Calculated properties

formula  symmetry  case  method  remark  result
PrPdGa  Pnma  -  r²SCAN  metallic, and in good metals electrons carry most of the heat  bulk over shear modulus 4.06; longitudinal sound speed 3.80 km/s; transverse sound speed 1.64 km/s; mean sound speed 1.85 km/s; Debye temperature 199 K; minimum lattice thermal conductivity 0.51 W/(m K)
ScCoIr$_2$B  P4/mmm  -  r²SCAN  -  field gradient Vzz (Sc) -1.91 ×10²¹ V/m²; field gradient's asymmetry (Sc) 0.00; quadrupole coupling size (Sc) 10.2 MHz; highest NQR line (Sc) 2.18 MHz; field gradient Vzz (Co) -4.20 ×10²¹ V/m²; field gradient's asymmetry (Co) 0.00
Hf2Zr  Cmcm  -  r²SCAN  -  mean Bader basin volume (Hf) 23.7 Å³; mean Bader basin volume (Zr) 20.8 Å³
Rb3MoF6  P21/c  -  HSE  -  sizes of the largest moments within atomic spheres (Mo) 1.76 μB
monoclinic MnCaP2O7  P21/c, no. 14  -  r2SCAN+U  -  mean Bader charge (Ca) 1.67 e; mean Bader charge (Mn) 1.62 e; mean Bader charge (P) 3.89 e; mean Bader charge (O) -1.58 e
Ni$_5$Zn$_4$Al  P4/mmm  -  r²SCAN  -  unscreened plasma energy of free electrons 5.94 eV; least unscreened plasma energy over polarisations 5.06 eV; lowest plasmon 15.50 eV; plasmonic quality −ε1/ε2 at 633 nm 0.59; sunlight absorbed by an opaque piece 37 %; daylight through a 10 nm film 37 %
Ag$_2$FeScO$_4$  P-3m1  -  r2SCAN+U shifted to the HSE06 gap  -  onset of direct absorption at 1 per μm 2.79 eV; computed onset above band gap 0.00 eV; onset of direct absorption at 10 per μm 3.58 eV; direct absorption at 589 nm 0.00 per μm; efficiency of an ideal solar cell 0.5 μm thick by direct absorption 7.2 %
Sr$_2$Au$_4$AlGe$_3$  P-4m2  -  r²SCAN  -  plasma frequency 5.09 eV; rms Fermi velocity 7.37 ×10⁵ m/s; resistivity times mean free path 14.6 ×10⁻¹⁶ Ω m²; lowest plasma frequency 4.40 eV; highest plasma frequency 5.40 eV; resistivity times mean free path along best axis 13.1 ×10⁻¹⁶ Ω m²
KNaMgH$_4$  Cmcm  -  r²SCAN  -  distance to the next valence band 0.00 eV
C15H18ClNO  P-1  -  r²SCAN  -  r2SCAN gap without the coupling 3.99 eV
BaCeCuSeS$_2$  Cmcm  -  r2SCAN+rVV10  -  electron mass (along a) 0.47 m_e; electron mass (along b) 1.1 m_e; electron mass (along c) 1.1 m_e
CaAgSi$_2$  Pnma  -  r²SCAN  -  permittivity at 633 nm (ε1) 5.6; permittivity at 633 nm (ε2) 13
Cu$_3$TaTeSe$_2$S  Cm  -  r²SCAN  -  gap slope with pressure -25.4 meV/GPa; computed gap slope with log volume 0.99 eV; computed least direct gap slope with log volume 1.19 eV; hydrostatic bulk modulus 38.8 GPa
Ta6Mo5Si  Immm  -  r²SCAN  -  interband ε2 (3 eV) 22; interband ε2 (5 eV) 17
MgRh$_2$P  Pnma  -  r²SCAN  -  electrons per atom (filled shells, Rh 4d) 8.4; band centre from the Fermi level (filled shells, Rh 4d) -2.92 eV; electrons per atom (filled shells, P 3p) 3.7; band centre from the Fermi level (filled shells, P 3p) -5.59 eV
SrAg$_3$Ge$_2$  C2/m  -  r²SCAN  -  volume 21 Å³/atom
YAl$_{11}$  I4$_1$/amd  -  r²SCAN  -  plasma frequency 5.56 eV; rms Fermi velocity 7.25 ×10⁵ m/s; resistivity times mean free path 12.5 ×10⁻¹⁶ Ω m²; lowest plasma frequency 5.05 eV; highest plasma frequency 6.46 eV; resistivity times mean free path along best axis 9.82 ×10⁻¹⁶ Ω m²
Nd$_2$ThS$_5$  Pnma  -  r²SCAN  -  mean Bader basin volume (Nd) 18.9 Å³; mean Bader basin volume (Th) 19.8 Å³; mean Bader basin volume (S) 26.3 Å³
Hf4InC3  P63/mmc  -  r²SCAN  -  electrons per atom (filled shells, Hf 5d) 2.8; electrons per atom (filled shells, In 5s) 1.1; band centre from the Fermi level (filled shells, In 5s) -5.49 eV; electrons per atom (filled shells, In 5p) 2.3; band centre from the Fermi level (filled shells, In 5p) -2.62 eV; electrons per atom (filled shells, C 2p) 3.3
Eu(NH$_3$)$_2$Cl$_2$  C2/m  Eu-151 Moessbauer spectrometry  r2SCAN+rVV10  -  isomer shift against EuF3 (Eu) -13.5 mm/s; quadrupole coupling (Eu) -16.50 mm/s; field gradient Vzz (Eu) -13.1 ×10²¹ V/m²; field gradient's asymmetry (Eu) 0.55
MgHfRuRh  F-43m  -  r²SCAN  -  states at the Fermi level per eV per atom of its element (Hf 5d) 0.59; states at the Fermi level per eV per atom of its element (Ru 4d) 0.62; states at the Fermi level per eV per atom of its element (Rh 4d) 0.33
MnSb$_2$O$_6$Se  C2/c  -  r2SCAN+U shifted to the HSE06 gap  -  onset of direct absorption at 1 per μm 3.82 eV; computed onset above band gap 0.61 eV; onset of direct absorption at 10 per μm 4.16 eV; direct absorption at 589 nm 0.00 per μm; efficiency of an ideal solar cell 0.5 μm thick by direct absorption 0.8 %
Li4MnV3(PO4)4  Pm  -  r2SCAN+U  -  nearest neighbours (P–O) 1.52 Å; nearest neighbours (Li–O) 2.09 Å; nearest neighbours (V–O) 2.12 Å; nearest neighbours (Mn–O) 2.13 Å
RbAgPS3  C2/m  -  r2SCAN+rVV10  -  electron mass (along b) 0.25 m_e; electron mass (along c) 0.34 m_e; electron mass (normal to the bc plane) 2.6 m_e
ZrPdCuSi$_2$  I-4m2  -  r²SCAN  -  absorption of a small sphere in water (400 to 700 nm) 14 μm²/μm³; absorption of a small sphere in water (700 to 1350 nm) 6.5 μm²/μm³
BNH3F3  Pbca  -  r2SCAN+rVV10  -  hole mass (along a) 6.1 m_e; hole mass (along c) 10 m_e; hole mass (along b) 16 m_e
Hf$_2$MoCu  Fm-3m  -  r²SCAN  -  elastic constant (C11) 226 GPa; elastic constant (C12) 120 GPa; elastic constant (C44) 74.1 GPa
InSbO$_4$  P2$_1$/c  -  r²SCAN  -  computed least direct gap 1.68 eV; computed band gap with spin-orbit coupling 1.68 eV
KHgBe$_2$F$_8$  C2/m  -  r²SCAN  -  formation energy -2.6 eV/atom
Co$_2$HfSi  Cmcm  -  r²SCAN  -  Neel temperature 561 K; mean field temperature 808 K; Curie Weiss temperature -347 K; magnon bandwidth 577 meV; fastest magnon speed 120 km/s; slowest magnon speed 72 km/s
C$_2$H$_8$Li$_2$N$_{10}$O$_3$  P-1  -  r2SCAN+rVV10  -  mean Bader basin volume (Li) 3.1 Å³; mean Bader basin volume (C) 4.8 Å³; mean Bader basin volume (O) 19.5 Å³; mean Bader basin volume (N) 13.0 Å³; mean Bader basin volume (H) 2.3 Å³
TaP$_2$Se$_6$  R3  -  r2SCAN+rVV10  -  mean Bader charge (Ta) 1.83 e; mean Bader charge (P) 0.37 e; mean Bader charge (Se) -0.43 e